DFT results

## amorphous InGaZnO₄ with a low mass density of 5.53 g cm⁻³, Ga atom (with a share of the trapped electrons; neighbours O at 1.86, 1.87 and 1.94 Å; nearest metal In at 2.76 Å; 1.69 Å from the defect) at an O vacancy (charge 0; the missing O was bonded to 2 In and 2 Ga; nearest metals Ga at 1.7 Å, In at 1.8 Å, In at 2.4 Å, Ga at 2.5 Å and In at 3.3 Å)
r²SCAN results
remark: not checked against measurements; a learned potential made the glass; with the core hole its sign may differ
initial-state ΔBE(Ga 1s) vs. the Ga mean in the defect-free film: 0.20 eV
defect-induced initial-state shift in the Ga 1s binding energy of the same atom: -0.05 eV